First-principles data

DFT-r2SCAN predicts that RbNi₄As₃ [P4/mmm] has an energy of formation of -0.4 eV per atom. DFT-r2SCAN gives ZrWMo₁₄ [Cmmm] an energy of formation of 0.0 eV per atom. r²SCAN+rVV10 predicts that Rb₂PbCl₄ [Pbam] has an energy of formation of -1.9 eV per atom. DFT-r2SCAN gives Ag₂AuZn₄ [Cmmm] an energy of formation of -0.1 eV per atom. r²SCAN+rVV10 gives La₂CoZnSb [P4/mmm] an energy of formation of -0.6 eV per atom. DFT-r2SCAN predicts that Ni₂RuZn [P4/mmm] has an energy of formation of 0.0 eV per atom. r²SCAN+rVV10 gives Au₂SbTe₂ [P3̄m1] an energy of formation of 0.0 eV per atom. DFT-r2SCAN predicts that LaYPd₂As₂ [P3̄m1] has an energy of formation of -1.3 eV per atom. r²SCAN+rVV10 predicts that Sn2TeS6 [P-31m] has an energy of formation of -0.3 eV per atom. DFT-r2SCAN predicts that Pt₃Cu₂Zn₄ [C2/m] has an energy of formation of -0.4 eV per atom. DFT-r2SCAN gives Ca₈Rh₂Au [Cm] an energy of formation of -0.3 eV per atom. DFT-r2SCAN predicts that La₅YAg₆ [Cmmm] has an energy of formation of -0.3 eV per atom. DFT-r2SCAN gives Ru2NiSi [P4/mmm] an energy of formation of -0.3 eV per atom. DFT-r2SCAN gives HoCo₁₂B₆ [R3̄m] an energy of formation of -0.2 eV per atom. r²SCAN+rVV10 predicts that C₂₈H₂₀N₂ [P1̄] has an energy of formation of 0.1 eV per atom. DFT-r2SCAN gives Ba₆Rh₂Se [Pnnm] an energy of formation of -0.6 eV per atom. DFT-r2SCAN predicts that Ca₄Cu₂Zn₃ [C2/m] has an energy of formation of -0.2 eV per atom. DFT-r2SCAN gives ScFe₅Al₇ [Imm2] an energy of formation of -0.4 eV per atom. r²SCAN+rVV10 gives Fr₂PuO₂Cl₄ [C2/m] an energy of formation of -2.4 eV per atom. r²SCAN+U+rVV10 gives Cs₃Mn₂SnBr₉ [P3̄m1] an energy of formation of -1.5 eV per atom. DFT-r2SCAN gives NaPdO(AsO₄) [C2/c] an energy of formation of -1.1 eV per atom. DFT-r2SCAN gives ZrNb₂Si [Cmcm] an energy of formation of -0.5 eV per atom. r²SCAN+U predicts that MgCr₄O₈ [R3̄m] has an energy of formation of -2.3 eV per atom. DFT-r2SCAN gives Sr₂Pt₃AlGe₄ [P4̄m2] an energy of formation of -0.8 eV per atom. DFT-r2SCAN gives Fe₃RhIr₃ [P6₃/m] an energy of formation of -0.1 eV per atom. DFT-r2SCAN predicts that Na4ScSbO6 [C2] has an energy of formation of -2.3 eV per atom. DFT-r2SCAN predicts that Nb2PdGa3 [P63/mmc] has an energy of formation of -0.5 eV per atom. r²SCAN+rVV10 predicts that C₁₂H₁₄CdCl₄N₂ [P2₁/c] has an energy of formation of -0.3 eV per atom. r²SCAN+rVV10 gives K2ZrTeS2 [Cmcm] an energy of formation of -1.6 eV per atom. DFT-r2SCAN gives GdNi4B [P6/mmm] an energy of formation of -0.4 eV per atom. DFT-r2SCAN predicts that Ti₃MnPt₁₂ [P4/mmm] has an energy of formation of -0.8 eV per atom. DFT-r2SCAN predicts that ScPd₄Ga₃ [R3̄m] has an energy of formation of -0.7 eV per atom.